Calculations on an N atom (in C4H13HfN2O; bonded to 2 C and Hf; one of 2 alike) of the adsorbed product of the step O-Hf(NMe2)3* + H2O → O-Hf(NMe2)2(OH)* + HNMe2 (earlier: Hf(NMe2)4 binds at O-H and loses NMe2 as HNMe2) on hydroxylated monoclinic ZrO2(001), with 7.5 bridging OH per nm² (coverage 0.93 per nm²) with PBEsol ΔSCF on r²SCAN+rVV10 geometries (remark: its lab check passed, but had no case like this; the product may have lower forms) yield a core-level N 1s binding energy (from the vacuum level of the adsorbate-free surface, calibrated to one measured line) of 402.50 eV.
With DD-r²SCAN, we obtain for Sb on La's site in hexagonal La2O3 (space group P-3m1) (net spin 0 μB at charge +2 and 1 μB at charge +1, in a metastable form at charge +1) (remark: one charge is never the lowest (negative U); such values missed their lab check) a relaxation energy (charge +2, from the geometry of charge +1) of 2.64 eV and a relaxation energy (charge +1, from the geometry of charge +2) of 1.73 eV.
Calculations on Si₂Zr (space group #63) (C49 structure, axes c < a < b, in shear on (010) along [001], other stresses relaxed) with r²SCAN yield a strain energy (at 17.5% shear strain) of 162.3 meV/atom, a strain energy (at 19.2% shear strain) of 189.3 meV/atom and a strain energy (at 21% shear strain) of 214.8 meV/atom.
Calculations on C on Al's site next to Zr on Al's site in α-Al2O3 (space group R-3c) (charge -1, spin 1/2, about C1 symmetry, nucleus: O with 3 Al at 1.77 to 1.88 Å, 2.45 Å from the atom with the most spin) with HSE (remark: this charge is never the stable one) yield an isotropic ¹⁷O hyperfine coupling a of -23.8 MHz, an axial ¹⁷O hyperfine coupling b (A∥ = a + 2b) of -4.99 MHz, a quadrupole coupling eQVzz/h of ¹⁷O of 3.34 MHz, a field-gradient asymmetry η of 0.70, a net spin on the atom (in its Voronoi cell) of 0.029 electrons and a net s spin on the atom (in its PAW sphere) of 0.003 electrons.
With r²SCAN, we obtain for an extra Sn atom in amorphous Ru70Ta30 (relaxed from the largest voids, mean over sites) (remark: this method missed its lab check; a learned potential made the glass; single hops understate the barrier to diffusion) a barrier of the easiest single hop of 1.78 eV.
With harmonic transition-state theory on r²SCAN+rVV10//rev-vdW-DF2, we obtain for HF* dissociation to F* + H* on Si-terminated tetragonal MoSi₂(112) at a preadsorbed F density of 9.7 nm⁻² (1.24 nm² cell) (remark: the same calculation in rev-vdW-DF2 missed its lab check on clean surfaces' barriers; the surface itself rearranges; may include a further rebuilding of the surface) a log10 of the forward rate constant in s⁻¹ (200 °C) of 6.3, a log10 of the forward rate constant in s⁻¹ (300 °C) of 7.3, a log10 of the forward rate constant in s⁻¹ (400 °C) of 8.0, a log10 of the backward rate constant in s⁻¹ (300 °C, per site at unit coverages) of 1.4 and a log10 of the reaction probability per collision from the gas (300 °C, if the layer doesn't block it) of -4.3.
Calculations on an O atom (bonded to 3 Ga; 3.23 Å from the defect) at an O vacancy with one H 3.9 Å away (charge +1; as H on metal; the missing O was bonded to 3 Ga; the metals nearest to the vacant site are Ga at 1.8 Å, Ga at 2.1 Å, Ga at 2.4 Å, Ga at 2.9 Å and Ga at 3.2 Å) in amorphous Ga-Zn-O with Ga:Zn = 5:1 with LAK on r²SCAN geometries (remark: such values missed their lab check; a learned potential made the glass) yield a quadrupole coupling C_Q of ¹⁷O of 5.61 MHz.
With r²SCAN, we obtain for As at the Σ3 (111)[1-10] symmetric tilt grain boundary in bcc Mo (one solute atom per 0.69 nm²) (remark: only its sign was checked against measurements) a Rice-Wang change in the work of separation per solute atom (negative if embrittling) (solute at its most stable site on either fracture surface) of -1.58 eV and a change in the work of separation per area (solute at its most stable site on either fracture surface) of -0.37 J/m².
With DD-r²SCAN, we obtain for the vacancy–vacancy complex (Va_Zn–Va_Zn) in cubic SeZn (in its lowest form at each charge) (remark: the pair may not be bound; not checked against measurements) a relaxation volume (charge -4, Fermi level at the valence band top) of -15.8 Å³, a relaxation volume (charge -4, Fermi level at the conduction band bottom) of -60.6 Å³, a slope of the formation energy with tensile biaxial strain in the (001) plane (charge -4, Fermi level at the valence band top, minimum over orientations) of 50 meV/%, a slope of the formation energy with tensile biaxial strain in the (001) plane (charge -4, Fermi level at the valence band top, maximum over orientations) of 63 meV/%, a slope of the formation energy with tensile strain under uniaxial stress along [110] (charge -4, Fermi level at the valence band top, minimum over orientations) of 25 meV/% and a slope of the formation energy with tensile strain under uniaxial stress along [110] (charge -4, Fermi level at the valence band top, maximum over orientations) of 36 meV/%.
Calculations on the reaction Si-O + H2 → Si-H + H-O of one molecule with one Si-O bond in amorphous phase of La₂Si₂O₇ (at one 1.63 Å bond picked as typical, with the attacked Si bonded to 4 O, and the leaving O to 1 Si and 2 La at angles of 103° and 134° to the bond) with r²SCAN+rVV10 (remark: a learned potential made the glass; the highest of 2 saddles) yield a calculated gap of the cell at Γ (at the transition state) of 3.58 eV.
Calculations on the Ca–vacancy complex (Ca_Ga–Va_Ga) in β-Ga₂O₃ (space group #12) (on the Ga site with 4 O neighbours at a mean 1.84 Å and the Ga site with 6 O neighbours at a mean 2.00 Å, net spin 1 μB at charge -1 and 0 μB at charge -2) with DD-r²SCAN (remark: one charge is never the lowest (negative U); the carrier changes its orbital on the way; such barriers missed their lab check, and real ones can be far lower) yield a classical capture barrier from the configuration-coordinate curves (electron capture at charge -1) of 0.05 eV and a Marcus capture barrier (electron capture at charge -1) of 0.04 eV.
With HSE06 on r²SCAN+rVV10 geometries, we obtain for polar orthorhombic (Pca21) Hf0.5Zr0.5O2 with Ba on 6.25% of the cation sites and compensating vacancies on 3.12% of the O sites ((111) film at +2% biaxial strain, one quasi-random Hf15Zr15Ba2O62 cell, uniform polarization reversal with oxygen crossing the cation planes, through Pbcm) (remark: the polar phase is strongly distorted) a calculated band gap (at the transition state) of 5.02 eV.
With r²SCAN, we obtain for Co substituting for Ni at the Σ5 (310)[001] symmetric tilt grain boundary in fluorite NiSi₂ (substituting for Ni 3.5 Å from the boundary plane, one solute atom per 0.92 nm²) (remark: not checked against measurements) a segregation energy from a substitutional site in bulk NiSi2 (negative if bound) of 0.16 eV.
With RPBE//rev-vdW-DF2, we obtain for cleavage of hydrogen from surface-bound CH₃CH(CH₂)NCHCHNCH(CH₃)CH₃, with CH₃CH(CH₃)NCHCHNC(CH₂)CH₃ and H both staying adsorbed, on NiAl(100) terminated by aluminum an activation barrier from the adsorbed reactant of 0.89 eV.
Calculations on C on O's site next to Y on Zr's site in HfZrO4 (space group Pc) (polar orthorhombic phase, Hf and Zr in alternate (001) planes, charge +2, spin 1/2, on the O site with 2 Hf and 2 Zr at a mean 2.19 Å, about C1 symmetry, nucleus: C with 2 O at 1.38 to 1.39 Å, 1 Hf at 2.26 Å and 2 Zr at 2.34 to 2.75 Å, part of the defect and with the most spin) with PBEsol on HSE06 geometries yield an isotropic ¹³C hyperfine coupling a of 51.8 MHz, an axial ¹³C hyperfine coupling b (A∥ = a + 2b) of 55.2 MHz and a net spin on the atom (in its Voronoi cell) of 0.506 electrons.
Calculations on interstitial Ca diffusion in O₄SiZr (space group #141) (path: the lowest for long-range travel along one line, charge +2) with r²SCAN (remark: not checked against measurements) yield a migration barrier of 0.07 eV, a migration volume (positive if pressure raises the barrier) of -0.5 Å³, a slope of the migration barrier with tensile biaxial strain in the (001) plane of -5 meV/% and a slope of the migration barrier with tensile strain under uniaxial stress along [100] of -2 meV/%.